Simulation summary

Pt7Pd2 (0001) (space group #162), 6.8 Å film by MS-PBEl => work function φ 5.76 eV
Fe4Co3Pd (space group #141) by PET-OMat-S (machine-learned potential) => E_f 0.01 eV atom⁻¹